Simulation summary

According to r2SCAN+rVV10 shifted to the HSE06 gap, AlPSe (C2/m) has a refractive index at 589 nm in a direction 5° from the a axis of 2.52, a n(589 nm) nearly ⊥ ab of 2.68 and a refractive index along the b axis at 589 nm of 2.90.

At the r2SCAN+rVV10 shifted to the HSE06 gap level, C$_{14}$H$_{15}$NO$_{2}$S (P-1) shows a refractive index for 589 nm light polarised at an angle of 19° to the b-axis of 1.71, a refractive index at 589 nm in a direction 34° from the a axis of 1.83 and a principal refractive index at 589 nm (axis inclined 49° to c) of 1.92.

At the r2SCAN+rVV10 shifted to the HSE06 gap level, Y$_{2}$SiI$_{2}$ (P-3m1) shows an ordinary refractive index at 589 nm of 1.88 and a refractive index n in the crystallographic c direction at λ = 589 nm of 3.29.

At the r2SCAN+rVV10 shifted to the HSE06 gap level, K$_{3}$TiS$_{3}$ (potassium titanium sulfide) (C2/m) shows a refractive index along the b axis at 589 nm of 2.00, a principal refractive index at 589 nm (axis inclined 32° to c) of 2.07 and a refractive index at 589 nm in a direction 46° from the a axis of 2.33.